{"compound": "Ta-Ru-Cu compound TaRuCu4", "space_group": "F-43m", "method": "SCAN+rVV10", "V/N [A^3/atom]": 12.2}
{"compound": "Si4CSn3", "space_group": "Pmm2", "method": "PET-MAD-S 1.6 (machine-learned potential)", "V/N [A^3/atom]": 22.0}